DFT results

Compound  Space group  Functional  Lattice parameter along the a axis [angstrom]  Cell parameter along the b axis [angstrom]  c lattice constant [angstrom]  ρ [g/cm3]  Mean nearest-neighbor separation [angstrom]  Lattice parameter β (conventional cell) [degrees]
IO<sub>2</sub>F  No. 9  rVV10  8.479  5.495  5.810  4.644  1.886  110.0